Computed values

According to LDA, orthorhombic Cu₂SO (#69) (remark: doubtful: the cell and its end members may not have kept one structure) has an energy of mixing from CuO and CuS in the P42/mmc structure of 99.37 meV/atom.